AsCd2Ge2P3 in No. 5, Si_As, 1 in 4
functional: rev-vdW-DF2
remark: doubtful: it includes the strain energy of another functional's geometry
substitution energy: 1.22 eV

zinc metasilicate in No. 30, (010) surface plane, 3.6 Å film
functional: GW (G₀W₀@PBEsol)
theoretical band gap: 5.24 eV

InLa3Sn3 in No. 12, (100) surface plane, 11.4 Å film
functional: vdW-DF-cx
work function: 2.81 eV

PbSn2Te3 in No. 71
functional: r²SCAN
volume: 33.2 Å3/atom

BaPdAg2Ga4 in R-3m, (10-10) surface, 3.8 Å film
functional: r2SCAN+D3(BJ)-ATM
work function: 3.84 eV

Nb in Im-3m, Al substituting for Nb, 1 in 32
functional: HSE06
substitution energy: -0.92 eV

In3Ga2P2As3 in Cm, (010) surface, 6.2 Å film
functional: HSE06
theoretical band gap: 1.03 eV

MnNi2Zn in No. 225, (110) surface plane, 8.0 Å film
functional: LDA
remark: doubtful: it includes the strain energy of another functional's geometry
specific surface energy: 2.17 J m-2